Calculated properties

Within r2SCAN, La10Ge3P3 (P-62m) is found to have a reflectance at a wavelength of 450 nm of 42 %, a reflectance at a wavelength of 550 nm of 42 %, a reflectance at a wavelength of 633 nm of 47 % and a reflectance at a wavelength of 650 nm of 48 %.
Within r2SCAN, tetragonal DyMgSn (I4/mmm) is found to have a reflectance at a wavelength of 450 nm of 43 %, a reflectance at a wavelength of 550 nm of 46 %, a reflectance at a wavelength of 633 nm of 45 % and a reflectance at a wavelength of 650 nm of 44 %.
Ho5S7 (C2/m) was studied in r2SCAN, where its reflectance at a wavelength of 450 nm equals 19 %, its reflectance at a wavelength of 550 nm equals 15 %, its reflectance at a wavelength of 633 nm equals 14 % and its reflectance at a wavelength of 650 nm equals 14 %.
Within r2SCAN, tetragonal Ca2Pt3CuAl4 (P-4m2) is found to have a reflectance at a wavelength of 450 nm of 65 %, a reflectance at a wavelength of 550 nm of 68 %, a reflectance at a wavelength of 633 nm of 73 % and a reflectance at a wavelength of 650 nm of 73 %.
Within r2SCAN, tetragonal Sc2ZrZnN (P4/mmm) is found to have a reflectance at a wavelength of 450 nm of 56 %, a reflectance at a wavelength of 550 nm of 54 %, a reflectance at a wavelength of 633 nm of 45 % and a reflectance at a wavelength of 650 nm of 44 %.
tetragonal VNi4Cu3 (I4/mmm) was studied in r2SCAN, where its reflectance at a wavelength of 450 nm equals 66 %, its reflectance at a wavelength of 550 nm equals 69 %, its reflectance at a wavelength of 633 nm equals 71 % and its reflectance at a wavelength of 650 nm equals 72 %.
Within r2SCAN, V2Ir5Pt (Amm2) is found to have a reflectance at a wavelength of 450 nm of 70 %, a reflectance at a wavelength of 550 nm of 66 %, a reflectance at a wavelength of 633 nm of 65 % and a reflectance at a wavelength of 650 nm of 64 %.
Within r2SCAN, orthorhombic YIr2GaB (Cmcm) is found to have a reflectance at a wavelength of 450 nm of 43 %, a reflectance at a wavelength of 550 nm of 47 %, a reflectance at a wavelength of 633 nm of 49 % and a reflectance at a wavelength of 650 nm of 49 %.